DFT-PBE predicts that the (010) surface of TiPtCuAl3 in Amm2 (7.4 Å film) (remark: doubtful: it includes the strain energy of another functional's geometry) has a surface formation energy of 1.7 J/m2.